- α-cristobalite SiO2(101) with 4.9 single silanols per nm², band of the Si-O stretch of OH bonded to Si (mixed with the bend of OH bonded to Si; the lower in wavenumber of 2 such; one mode per cell) at the reacting site after the step O-H* + MoCl5 → O-MoCl4* + HCl, 1.6 nm² cell: rev-vdW-DF2 (remark: the product may have lower forms) average interatomic distance in the bonds that stretch 1.638 Å